DFT results

formula	space group	system	theory	remark	result
alpha-Al2O3	R-3c	Mg on Al's site next to Zn on Al's site, charge 0, spin 1, about C1 symmetry, nucleus: Zn with 6 O at 1.92 to 2.24 Å, part of the defect, 2.24 Å from the atom with the most spin	DD-PBE0 on HSE06 geometries	the sign means little, as η is near 1	quadrupole coupling eQVzz/h of ⁶⁷Zn -18.1 MHz
wurtzite ZnO	P63mc	Li on Zn's site next to a vacancy of Zn, charge -1, spin 1, about C1 symmetry, nucleus: Zn with 4 O at 1.93 to 2.01 Å, 3.97 Å from the atom with the most spin	r2SCAN on HSE06 geometries	-	quadrupole coupling eQVzz/h of ⁶⁷Zn 10.3 MHz; net spin on the atom (in its Voronoi cell) 0.013 electrons